First-principles data

Crystal; Symmetry; System; Theory; Result
rhombohedral SrLa2HfO6; R3; valence-band holes; HSE06+SOC; "300 K Seebeck coefficient when doped to 1e+18 carriers per cubic centimeter 739 uV/K; 300 K Seebeck coefficient when doped to 1e+19 carriers per cubic centimeter 541 uV/K; 300 K Seebeck coefficient when doped to 1e+20 carriers per cubic centimeter 344 uV/K; 300 K Seebeck coefficient when doped to 1e+21 carriers per cubic centimeter 158 uV/K"
tetragonal Y2Pd4P3; I-4m2; -; r2SCAN; "relative increase in electrical resistivity with temperature at room temperature 0.35 % per K; electrical resistivity at 77 K 14 μΩ-cm; electrical resistivity ρ at room temperature of a 8 nm wire oriented along the most favourable of the three axes 69 μΩ-cm; current-weighted electron mean free path at room temperature 6.6 nm; Drude scattering time τ at room temperature 8.7 fs; carrier thermal conductivity at room temperature according to the Wiedemann–Franz law 11 W/m·K"